Q: What does r2SCAN+rVV10 give for tricarbonyl(cycloheptatriene)molybdenum adsorbed on clean W(110) (1.13 nm² surface unit cell) (remark: the adsorbed molecule has a nearly broken bond)?
A: The minimum Mo(molecule)–W(surface) distance is 2.71 Å, the minimum C(molecule)–W(surface) distance is 2.13 Å, the minimum O(molecule)–W(surface) distance is 2.07 Å, the maximum fractional increase in the molecule's Mo-C bond length upon adsorption is 55 % and the net Bader charge of the adsorbed molecule is -2.95 e.